First-principles data

B1WC predicts that ordered Mg0.5Cd0.5S [R3m] (+1% axial strain in the [0001] direction) has a computed bandgap of 2.82 eV. rVV10 gives MgThIBr5 [Cm] a CBM effective mass of 3.40 m0. DFT-LDA gives Cu2CdHfS2Se2 [Fmm2] a computed bandgap of 0.96 eV. PET-OMAD-S (machine-learned potential) predicts that Li4Al4SiGe3 [P-43m] has a polycrystalline shear wave velocity of 3.883 km/s and an elastic-constant Debye temperature TD of 491.5 K.